With B2GP-PLYP-D3(BJ)//ωB97X-D3(BJ), we obtain for the gas-phase dissociative electron attachment e⁻ + WHF → WF + H⁻ (remark: not checked against measurements) a thermochemical threshold at 0 K of 2.56 eV. With RPBE, we obtain for diffusion of Au along the Σ9 (221)[1-10] symmetric tilt grain boundary of fcc Cu (remark: the same calculation in r2SCAN missed its lab check; may depend on the cell's width) an activation energy for migration of the Au–vacancy pair on Cu sites along [1-10] of 0.64 eV and a barrier to gold migration by an interstitial or interstitialcy mechanism along [1-10] of 0.47 eV. With r2SCAN+rVV10 on rescaled rev-vdW-DF2 geometries, we obtain for H diffusion into the Si-terminated C54-TiSi2(111) surface (axes a < b < c, the most weakly bound atom of an adsorbed layer of 10.3 H atoms/nm² (7 per cell), with the others left on the surface, from its most stable site on the surface to that up to 2.15 Å deep) (remark: not checked against measurements; the clean surface is partly reconstructed; the shallow and deep sites lie at nearly one depth; the layer reconstructs the surface, and other reconstructions may be lower) an effective barrier for the overall process, ZPE not included of 1.15 eV. Calculations on an isolated Al2O3(001) slab of 6 cation layers built from the θ phase (C2/m) (indexed on a 11.8 × 2.9 × 5.6 Å cell, 2×1 cell, with 1 NH3 taken up on each face per 34 Å² cell) with r2SCAN+rVV10 (remark: not checked against measurements; sensitive to the arrangement of H; the k-mesh can miss a band edge) yield an E_vac − E_VBM averaged over both surfaces of 6.62 eV, a depth of the conduction band minimum below the vacuum level, averaged over both faces of 2.23 eV and a theoretical bandgap (counting any surface states) of 4.39 eV. Calculations on aniline adsorbed on a-SiO2 with a surface OH coverage of 4.1 per nm² (1.45 nm² cell) with HSE06-D3(BJ)//r2SCAN+rVV10 (remark: not checked against measurements; one patch of a glass that a learned potential made; the slab has a lower form) yield a molecular E_ads, negative for exothermic adsorption of -1.16 eV. Calculations on a surface N atom (bonded to 2 Si, and to Zn of the adsorbate; 0.2 Å below the adsorbate-free surface's top heavy atom; N-Si 1.63 to 1.74 Å, N-adsorbate Zn 2.17 Å) beside reacted ZnEt2 (split into C2H5Zn (on N and Si) and C2H5 (on Si)) on pristine β-Si3N4(0001) (coverage 0.67 per nm²) with PBEsol ΔSCF on r2SCAN+rVV10 geometries (remark: its lab check passed, but had no case like this; the surface is metastable, as it has a lower form; other products may be lower) yield a N 1s core ionization energy (relative to the vacuum level of the surface with no adsorbate, calibrated using one experimental peak) of 402.98 eV and a N 1s CLS relative to the substrate component of 0.17 eV. With DFT-PBEsol, we obtain for wurtzite AlN alloyed with Sc at 27.1% of the cation sites (stress-free, one quasi-random Al35Sc13N48 cell) an open-circuit LA velocity along c, vL^D of 8.90 km s⁻¹. With r2SCAN-D4//PBE0-D3(BJ), we obtain for the gas-phase reaction Rh(EtCp)(CO)2 + NH3 → Rh(NH2)(CO)2 + EtCpH (remark: not checked against measurements; the saddle lies below the separated products; the barrier from the reactants' complex may be much higher) an enthalpy of activation, ΔH‡, at T = 298 K for a single step, with separated reactants as the zero of enthalpy of 105.3 kJ mol⁻¹. Calculations on a nearest-neighbor C_O–V_O pair in monoclinic hafnia (charge +4, at a 4-fold site of O and a 3-fold site of O, C1 symmetry, local vibrational mode: the only one) with DFT-r2SCAN (remark: its lab check passed, but had no case like this) yield a harmonic frequency ω of 929 cm-1 and an ω_harm (¹²C → ¹³C at the defect's C) of 902 cm-1. With r2SCAN+rVV10, we obtain for the P21/c monoclinic phase of Hf0.5Zr0.5O2 with Ti dopants occupying 25% of cation sites (stress-free, one quasi-random Hf12Zr12Ti8O64 cell) (remark: not checked against measurements) a bulk modulus K (VRH) of 167 GPa and a shear modulus G (VRH) of 88 GPa. With PBEsol ΔSCF on HSE06+D3(BJ) geometries, we obtain for an O atom (bonded to 2 H at 0.96 to 1.01 Å and 1 Al at 1.91 Å; 0.9 Å into the amorphous Al2O3 from the interface) in a stack of amorphous Al2O3 on monolayer WSe2 (remark: atoms' shifts narrowly missed their lab check; one small model of the interface) an O 1s core-level shift with respect to the mean binding energy in the a-Al2O3 interior of 1.98 eV, an initial-state shift ΔEB of the O 1s level relative to its mean in the interior of the amorphous Al2O3 of 1.64 eV and a total minus initial-state O 1s core-level shift (both relative to the mean line inside the amorphous Al2O3) of 0.34 eV. With r2SCAN + Boltzmann transport with a constant mean free path, we obtain for LaAuAl3 (I4mm) (r2SCAN structure) (remark: not checked against measurements) a Δρ⊥/ρ0 (orbital, averaged over three axes, Bλ = 100 T·nm) of 0.62 %, a Δρ⊥/ρ0 (orbital, averaged over three axes, Bλ = 1000 T·nm) of 22 %, a three-axis-averaged longitudinal orbital magnetoresistance at Bλ = 100 T·nm of 0.20 % and a three-axis-averaged longitudinal orbital magnetoresistance at Bλ = 1000 T·nm of 7.0 %. Calculations on the gas-phase dissociative electron attachment e⁻ + InHCl → InH + Cl⁻ with CCSD(T)//ωB97X-D3(BJ) (remark: not checked against measurements) yield a thermochemical threshold at 0 K of -0.91 eV. Calculations on Heusler LuPd2In (No. 225) with RPBE + Boltzmann transport with electron-phonon scattering (remark: the same calculation in r2SCAN missed its lab check) yield a resistivity due to electron-phonon scattering at 295 K of 15.1 uOhm cm and a λ_mfp at 295 K, from ρλ/ρe-ph of 6.85 nm. With ωB97M-V//r2SCAN+rVV10, we obtain for PH3/Si(100)-(2×1)-Cl (one Cl bonded to each dimer atom) (coverage 0.85 per nm², intact) (remark: not checked against measurements) a binding energy to the surface (negative if bound) of -0.16 eV. Calculations on an O atom (neighbours Ga at 1.82 Å (which has 4 O), Zn at 1.93 Å (4 O), In at 2.11 Å (5 O)) in InGaZnO4 with an amorphous structure (defect-free, quenched sample 4, 1 eV broadening, energy scale calibrated to ZnO's measured peak) with r2SCAN with a full core hole (remark: not checked against measurements; a learned potential made the glass) yield an O K-edge absorption intensity at the top of peak 1 of 3 (as a cross section) of 1.05 Mb, an O K-edge absorption cross section at the 2nd of 3 peaks of 0.40 Mb and an O K-edge absorption cross section at the 3rd of 3 peaks of 0.44 Mb. With r2SCAN+rVV10//rev-vdW-DF2, we obtain for the reaction 1/2 [RhCl(CO)2]2(g) + 4/3 SiH3CH3(g) → RhSi(s) + 1/3 SiHCl3(g) + 2 CO(g) + 11/6 H2(g) + 4/3 CH3(g) (remark: this method missed its lab check, putting depositions too far uphill) a ΔE_rxn (electronic) of 1.81 eV, a Gibbs free energy of reaction at 200 °C and 1 bar partial pressure of each gas of -0.76 eV, a Gibbs free energy of reaction at 300 °C and 1 bar partial pressure of each gas of -1.23 eV and a Gibbs free energy of reaction at 400 °C and 1 bar partial pressure of each gas of -1.70 eV. Calculations on the gas-phase dissociative electron attachment e⁻ + AlBr3(SMe2) → AlBr3⁻ + Me2S with ωB97M-V//ωB97X-D3(BJ) (remark: not checked against measurements) yield a thermochemical threshold at 0 K of -0.20 eV. With transition-state theory with Eckart tunneling on PW6B95-D3(BJ)//ωB97X-D3(BJ), we obtain for the oxidative addition (OA) reaction between gaseous Ru(dmbd)(CO)2 and H2O that produces gaseous RuH(dmbd)(OH)(CO)2 (dmbd: 2,3-dimethylbutadiene) (remark: the same calculation in ωB97M-V missed its lab check on rates; part of the path wasn't followed, so the barrier may be higher; may be far slower at low pressure) a log₁₀ of the rate coefficient in cm³ molecule⁻¹ s⁻¹ at 100 °C in the high-pressure limit of -28.5, a log₁₀ of the rate coefficient in cm³ molecule⁻¹ s⁻¹ at 200 °C in the high-pressure limit of -25.4, a log₁₀ of the rate coefficient in cm³ molecule⁻¹ s⁻¹ at 300 °C in the high-pressure limit of -23.3 and a log₁₀ of the rate coefficient in cm³ molecule⁻¹ s⁻¹ at 400 °C in the high-pressure limit of -21.8. With CCSD(T)//PBE0-D3(BJ), we obtain for the gas-phase reaction Os(PF3)3 → Os(PF3)2 + PF3 (remark: a ground state's spin is unsure) a bond dissociation energy at 298 K (as an enthalpy) of 187.1 kJ mol⁻¹. Calculations on an adatom of Se on free-standing monolayer 2H-MoTe2 with DFT-HSE06 (remark: not checked against measurements) yield a formation energy for q = 0 with μ_Se = E(bulk Se) of 0.92 eV. With rev-vdW-DF2, we obtain for the sublimation Ga2(C6H14N3)2(Et)4(s) → Ga2(C6H14N3)2(Et)4(g) (molecular crystal, space group P-1, 1 formula unit per primitive cell) (remark: this method missed its lab check on differences between like compounds; this functional's sublimation energies depend on the pseudopotentials) a vibrationless sublimation energy Δ_subE at 0 K of 160.0 kJ mol⁻¹, a ΔH_subl at 298 K (est., static energy less 2RT) of 155.0 kJ mol⁻¹, a crystal dissociation energy into unrelaxed monomers of 164.5 kJ mol⁻¹ and a negative of the monomer deformation energy in the crystal (−E_def) of -4.6 kJ mol⁻¹. With ωB97M-V//ωB97X-D3(BJ), we obtain for gas-phase fragmentation of the MoHF4⁻ anion to MoF4⁻ and atomic hydrogen (remark: not checked against measurements) an E_diss at 0 K of 2.50 eV. Calculations on P21/c HfO2 with 12.5% of the cations replaced by B, charge-balanced by O vacancies at 3.12% site concentration (stress-free, one quasi-random Hf28B4O62 cell) with DFT-HSE06 (remark: not checked against measurements) yield a theoretical bandgap (counting any defect levels) of 5.68 eV. With r2SCAN+rVV10//rev-vdW-DF2, we obtain for Zr(N(CH3)2)Cp adsorbed on Si-terminated ZrSi2(021) (axes c < a < b) (remark: the same calculation in rev-vdW-DF2 missed its lab check) a reaction energy to form it from solid zirconium and gaseous CH4, NH3 and H2 of 4.62 eV. Calculations on an O atom (neighbours In at 2.13 Å (which has 5 O), In at 2.24 Å (5 O), In at 2.29 Å (5 O), In at 2.52 Å (6 O); 2.71 Å from the defect) at an O vacancy (charge +2; the missing O was bonded to 3 In; nearest metals In at 2.2 Å, In at 2.4 Å, In at 2.6 Å, In at 3.2 Å and In at 3.6 Å) in amorphous In2O3 with r2SCAN with a full core hole (remark: such values missed their lab check; a learned potential made the glass) yield an oxygen K-edge absorption threshold shift ΔE relative to the same atom in the absence of the defect of 0.13 eV and a shift of the intensity-weighted mean energy of the O K-edge absorption vs. the same atom with the defect absent of 0.14 eV. With harmonic transition-state theory on rev-vdW-DF2, we obtain for the reaction Mo(N(CH3)2)4* → Mo(N(CH3)2)3* + N(CH3)2* on Mo(110) precovered with 1.7 N(CH3)2 per nm² (1.75 nm² cell) (remark: this method missed its lab check on clean surfaces' barriers; may be too fast, as any rise to the separated fragments isn't counted) a log10 of the forward rate constant in s⁻¹ at 200 °C of 12.2, a log10 of the forward rate constant in s⁻¹ at 300 °C of 12.3, a log10 of the forward rate constant in s⁻¹ at 400 °C of 12.4 and a log₁₀ of the reaction probability per gas-surface collision at 300 °C, without blocking by the layer of 0.0. Calculations on a free-standing (110) nanofilm (thickness 0.71 nm) of CuAl2 (copper dialuminide) (No. 140) (7 atomic layers, both faces Al-terminated and cut 0.77 Å above the next Cu layer) with DFT-r2SCAN yield a DOS at EF of 0.364 states/(eV atom). Calculations on the reaction O-H* + HfCl4 → O-HfCl3* + HCl on Co native oxide surface model: wurtzite CoO(0001), 5.7 OH/nm², all bridging (1.40 nm² cell) with rev-vdW-DF2//r2SCAN+rVV10 (remark: r2SCAN+rVV10 missed its lab check on barriers; includes a rearrangement of the surface; other bonds change too; the products lie above the transition state; the saddle covers only an earlier part of the step; the saddle covers only part of the step; this method nearly closes the oxide's gap) yield an activation energy from the adsorbed state of 0.62 eV. With DFT-r2SCAN, we obtain for Si3Ge (P-4m2) with a substitutional C concentration of 2.5×10²⁰/cm³ (0.694% of Si lattice sites) (ordered alloy, periodic array of neutral dopants, site beside 4 Si, at the undoped r2SCAN lattice, a competing form, moved to the site beside 2 Si and 2 Ge, site symmetry mm2) (remark: not checked against measurements) an energy relative to the preferred configuration with -42m site symmetry of 0.270 eV, an interatomic distance from C averaged over its first nearest neighbors (1NN) of 2.062 Å, a smallest first-neighbour distance around carbon of 2.000 Å, a length of the longest bond between carbon and its nearest neighbours of 2.124 Å and a distance of C from the ideal lattice position of 0.04 Å. With RPBE on rescaled PBEsol geometries, we obtain for a free-standing 1 nm thick (110) film of CoAl (Pm-3m) (5 atomic layers, 300 K, current along [001]) (remark: not checked against measurements) a ballistic conductance per unit width for a Fermi level shift of -0.2 eV of 10.8 G₀/nm, a ballistic conductance per unit width for a Fermi level shift of -0.1 eV of 11.4 G₀/nm, a ballistic conductance per unit width for a Fermi level shift of +0.1 eV of 9.31 G₀/nm and a ballistic conductance per unit width for a Fermi level shift of +0.2 eV of 8.94 G₀/nm. Calculations on a surface Ru atom (bonded to H and 9 Ru; level with the adsorbate-free surface's top heavy atom; one of 2 alike) beside reacted RuCp2 (split into C10H9Ru (on Ru) and H (on Ru)) on bare Ru(0001) (coverage 0.99 per nm²) with r2SCAN ΔSCF on r2SCAN+rVV10 geometries (remark: its lab check passed, but had no case like this; other products may be lower) yield a BE(Ru 3d5/2) relative to the Fermi edge with single-line experimental calibration of 279.64 eV, a Ru 3d5/2 CLS relative to the substrate component of -0.36 eV, an initial-state contribution to the Ru 3d5/2 core-level shift relative to the substrate peak of -0.28 eV and a final-state contribution to the Ru 3d5/2 core-level shift relative to the substrate peak of -0.08 eV.